{"formula": "orthorhombic NaGaSiS4", "sg": "Cmcm", "xc": "r2SCAN shifted to the HSE06 gap", "refractive index at 589 nm (along a)": 2.08, "refractive index at 589 nm (along b)": 2.23, "refractive index at 589 nm (along c)": 2.24}
{"formula": "orthorhombic BiCuSF2", "sg": "Cmcm", "xc": "r2SCAN shifted to the HSE06 gap + spin-orbit coupling", "refractive index at 589 nm (along a)": 2.61, "refractive index at 589 nm (along b)": 2.73, "refractive index at 589 nm (along c)": 2.31}
{"formula": "monoclinic Rb2Ba2UO6", "sg": "C2/m", "xc": "r2SCAN shifted to the HSE06 gap", "refractive index at 589 nm (perpendicular to the ab plane)": 1.74, "refractive index at 589 nm (along a)": 1.81, "refractive index at 589 nm (along b)": 1.84}
{"formula": "monoclinic CdP4", "sg": "P21/c", "xc": "r2SCAN shifted to the HSE06 gap", "refractive index at 589 nm (at 39° from a)": 3.63, "refractive index at 589 nm (along b)": 3.84, "refractive index at 589 nm (at 29° from c)": 3.91}
{"formula": "monoclinic Fr2PbF8", "sg": "C2/m", "xc": "r2SCAN shifted to the HSE06 gap", "refractive index at 589 nm (along b)": 1.36, "refractive index at 589 nm (perpendicular to the bc plane)": 1.37, "refractive index at 589 nm (along c)": 1.40}
{"formula": "monoclinic Ca2AlF8", "sg": "C2/m", "xc": "r2SCAN shifted to the HSE06 gap", "refractive index at 589 nm (at 10° from a)": 2.18, "refractive index at 589 nm (along b)": 1.52, "refractive index at 589 nm (nearly perpendicular to the ab plane)": 3.50}
{"formula": "Li4CrW3O12", "sg": "P1", "xc": "r2SCAN+U shifted to the HSE06 gap", "refractive index at 589 nm (at 32° from b)": 2.11, "refractive index at 589 nm (at 31° from a)": 2.22, "refractive index at 589 nm (along c)": 2.57}
{"formula": "KLiPbCl4", "sg": "P21/m", "xc": "r2SCAN+rVV10 shifted to the HSE06 gap", "refractive index at 589 nm (along b)": 1.85, "refractive index at 589 nm (at 29° from a)": 1.89, "refractive index at 589 nm (at 11° from c)": 1.92}
{"formula": "trigonal RbKPaBr6", "sg": "P-31c", "xc": "r2SCAN+rVV10 shifted to the HSE06 gap", "refractive index at 589 nm (across c)": 1.67, "refractive index at 589 nm (along c)": 1.66}
{"formula": "monoclinic RhAsP", "sg": "P21/c", "xc": "r2SCAN shifted to the HSE06 gap", "refractive index at 589 nm (along b)": 4.68, "refractive index at 589 nm (at 17° from a)": 4.60, "refractive index at 589 nm (at 40° from c)": 5.38}
{"formula": "orthorhombic RuSeS", "sg": "Pmn21", "xc": "r2SCAN shifted to the HSE06 gap", "refractive index at 589 nm (along a)": 4.27, "refractive index at 589 nm (along b)": 5.04, "refractive index at 589 nm (along c)": 4.45}
{"formula": "tetragonal Cs2HgSBr6", "sg": "I4/mmm", "xc": "r2SCAN+rVV10 shifted to the HSE06 gap", "refractive index at 589 nm (across c)": 2.83, "refractive index at 589 nm (along c)": 3.07}
{"formula": "Pb2SnO4", "sg": "P42/mbc", "xc": "r2SCAN shifted to the HSE06 gap", "refractive index at 589 nm (across c)": 2.27, "refractive index at 589 nm (along c)": 2.28, "observed": "refractive index 2.29 (tetragonal, at 589 nm, in the basal plane), refractive index 2.31 (tetragonal, at 589 nm, along c)"}
{"formula": "orthorhombic BaCaSn2O6", "sg": "Pmn21", "xc": "r2SCAN shifted to the HSE06 gap", "refractive index at 589 nm (along a)": 2.01, "refractive index at 589 nm (along b)": 2.02, "refractive index at 589 nm (along c)": 2.02}
{"formula": "rhombohedral HoH2Br", "sg": "R-3m", "xc": "r2SCAN+rVV10 shifted to the HSE06 gap", "refractive index at 589 nm (across c)": 2.50, "refractive index at 589 nm (along c)": 2.24}
{"formula": "tetragonal Mn2GaO4", "sg": "P4122", "xc": "r2SCAN+U shifted to the HSE06 gap", "refractive index at 589 nm (across c)": 2.18, "refractive index at 589 nm (along c)": 1.97}
{"formula": "triclinic C14H6Dy2K2O18", "sg": "P-1", "xc": "r2SCAN+rVV10 shifted to the HSE06 gap", "refractive index at 589 nm (at 36° from a)": 1.63, "refractive index at 589 nm (at 20° from b)": 1.72, "refractive index at 589 nm (at 53° from c)": 1.84}
{"formula": "monoclinic Sm(OH)2Br", "sg": "P21/m", "xc": "r2SCAN+rVV10 shifted to the HSE06 gap", "refractive index at 589 nm (perpendicular to the bc plane)": 1.92, "refractive index at 589 nm (along b)": 1.94, "refractive index at 589 nm (along c)": 1.97}
{"formula": "rhombohedral Rb2K2HgP2", "sg": "R-3m", "xc": "r2SCAN+rVV10 shifted to the HSE06 gap", "refractive index at 589 nm (across c)": 2.30, "refractive index at 589 nm (along c)": 3.50}
{"formula": "triclinic C7H15B10CoS2", "sg": "P-1", "xc": "r2SCAN+rVV10 shifted to the HSE06 gap", "refractive index at 589 nm (at 42° from a)": 1.90, "refractive index at 589 nm (at 53° from b)": 1.97, "refractive index at 589 nm (at 40° from b)": 2.14}
{"formula": "rhombohedral CeNi(BO3)2", "sg": "R-3", "xc": "r2SCAN+U shifted to the HSE06 gap", "refractive index at 589 nm (across c)": 2.15, "refractive index at 589 nm (along c)": 2.07}
{"formula": "monoclinic Y2NiMnO6", "sg": "C2/m", "xc": "r2SCAN+U shifted to the HSE06 gap", "refractive index at 589 nm (nearly perpendicular to the bc plane)": 2.43, "refractive index at 589 nm (along b)": 2.44, "refractive index at 589 nm (at 10° from c)": 2.48}
{"formula": "monoclinic K2NpPuSe4", "sg": "P2/m", "xc": "r2SCAN+rVV10 shifted to the HSE06 gap", "refractive index at 589 nm (at 31° from c)": 2.30, "refractive index at 589 nm (at 12° from a)": 2.89, "refractive index at 589 nm (along b)": 2.82}
{"formula": "triclinic C16H11NOS2", "sg": "P-1", "xc": "r2SCAN+rVV10 shifted to the HSE06 gap", "refractive index at 589 nm (at 38° from b)": 1.73, "refractive index at 589 nm (at 31° from c)": 2.02, "refractive index at 589 nm (at 52° from a)": 2.23}